{"compound": "Pd4Cu3", "space_group": "C2/m", "system": "(111) surface", "method": "DFT-r2SCAN", "E_surf [J m⁻²]": 1.7}